Simulation summary

1. orthorhombic Cs1 F3 Na2 in No. 71, (010) face, 6.9 Å film: SOGGA electron affinity (EA) 1.10 eV
2. Ir1 K1 S2, (11-20)-oriented film, about 11 Å thick (on the ordered crystal's own axes), with Cs for the outermost K: optPBE-vdW electron affinity (EA) 2.45 eV
3. orthorhombic Ga1 S8 Ti2 V2 in No. 44, (110) face, 9.7 Å film: HISS (remark: doubtful) electron affinity (EA) 5.08 eV
4. monoclinic Li1 Na1 Se2 Zn1 in No. 12, (110) face, 15.2 Å film: optPBE-vdW electron affinity (EA) 3.52 eV
5. monoclinic Hf2 S5 Se1 Ti1 in No. 8, freestanding sheet, 3 layers: HISS electron affinity (EA) 5.25 eV
6. monoclinic ordered GeS0.5Te0.5 in No. 11, (010) face, 4.0 Å film: HSE06 electron affinity (EA) 3.92 eV
7. YbBr2 in Pbcn, (010) surface, 8.1 Å film: HSE12s electron affinity (EA) 2.54 eV
8. Cs2BaSn2S4 in C2/m, (010) surface, 8.3 Å film: GGA-PBEsol electron affinity (EA) 2.07 eV